DFT results

## (10-10) Cd₂MgS₃ surface in P-3m1, 6.5 Å film
DFT-r2SCAN results
ionisation energy: 5.04 eV

## (010) Li₂O₃Ta surface in C2/m, 8.8 Å film
LAK results
ionisation energy: 4.16 eV

## (010) H₂HfSe₂ surface in C2/m, 11.4 Å film
DFT-PBEsol results
ionisation energy: 5.61 eV

## (100) HgP₂ surface in P4₃2₁2, 7.9 Å film
DFT-PBEsol results
ionisation energy: 4.72 eV

## (100) GeSc₂Te₄ surface in I-4m2, 14.6 Å film
DFT-r2SCAN results
ionisation energy: 4.91 eV

## AcHO2 in P21/m, (100) surface, 4.3 Å film
DFT-HSE06 results
ionisation energy: 5.40 eV

## Sc2Zr2O7 in C2/m, (110) surface, 5.3 Å film
DFT-PBEsol results
ionisation energy: 6.70 eV

## (11-20) CdHg₂Se₅Zn₂ surface in R3m, 6.3 Å film
HISS results
ionisation energy: 6.34 eV

## CaBi2S4, neutral Bi vacancy in a sheet, 28-atom cell
DFT-r2SCAN results
remark: doubtful
ionisation energy: 6.11 eV

## Mg2ZnN2 in I4/mmm, (110) surface, 11.1 Å film
DFT-r2SCAN results
ionisation energy: 4.46 eV

## AlClS, neutral sulfur vacancy in a sheet, 36-atom cell
DFT-HSE06 results
remark: doubtful
ionisation energy: 8.28 eV

## (11-20) Cd₂Pb₂Se₅Sn surface in R-3m, 4.2 Å film
DFT (LDA) results
ionisation energy: 5.04 eV

## IOSc, bromine-for-iodine substitution (2-fold site) in a sheet, 12.5% Br
r²SCAN+SOC results
remark: doubtful
ionisation energy: 5.94 eV

## MnO₈Pt₃, two-dimensional crystal
DFT-PBEsol results
ionisation energy: 6.99 eV

## (11-20) As₂Ge₂KNa surface in P3m1, 3.8 Å film
LAK results
ionisation energy: 3.30 eV

## Mo₂SSeTe₂ in Cm, two-dimensional crystal, 2 layers
SCAN+rVV10 results
remark: doubtful
ionisation energy: 5.26 eV

## (001) GaO₃Sc surface in C2/c, 10.6 Å film
DFT-r2SCAN results
ionisation energy: 6.58 eV

## (11-20) NiAs-type MgTe surface in P6₃/mmc, 12.5 Å film
HSE12s results
ionisation energy: 6.22 eV

## SrAg2GeS4 in I222, (001) surface, 7.6 Å film
optB88-vdW results
ionisation energy: 5.69 eV

## (100) AgS₄SrTa surface in P2₁/m, 11.8 Å film
DFT-r2SCAN results
ionisation energy: 6.03 eV

## PbSn4S5 in I4, (100) surface, 13.7 Å film
HISS results
ionisation energy: 4.70 eV

## (010) AlSbTe₃ surface in P2₁/m, 8.1 Å film
DFT (LDA) results
ionisation energy: 5.46 eV

## (11-20) Cl₆CsMgTl surface in P312, 13.3 Å film
HLE16 results
ionisation energy: 8.55 eV

## Mo₄S₅Se₂Te, neutral selenium vacancy (site 2 of 2) in a sheet, 36-atom cell
HISS results
remark: doubtful
ionisation energy: 5.80 eV

## YPSe4 in P-1, sheet, 1 layer
r²SCAN+D3(BJ) results
ionisation energy: 6.28 eV

## Pb2CdSe3 in P-3m1, (10-10) surface, 3.6 Å film
DFT-HSE06 results
ionisation energy: 4.84 eV

## NaTl2AlF6 in Fm-3m, (110) surface, 5.9 Å film
HSEsol+SOC results
ionisation energy: 7.78 eV

## (001) AsPdS surface in P2₁3, 11.8 Å film
v2-sregTM results
ionisation energy: 5.13 eV

## Ba4CaTe5, (11-20) film, about 10 Å thick ({110} on the underlying cubic axes)
DFT-r2SCAN results
ionisation energy: 4.22 eV

## monoclinic AlNbO4 in C2/m, (110) surface, 10.7 Å film
SCAN results
ionisation energy: 7.35 eV

## Cd2HgS3 in Cmc21, (100) surface, 12.4 Å film
DFT-r2SCAN results
ionisation energy: 6.09 eV

## AgCl₆Tl₂V, (10-10) surface slab, about 12 Å thick (on the ordered crystal's own axes), with I for the outermost Cl
DFT-r2SCAN results
ionisation energy: 5.79 eV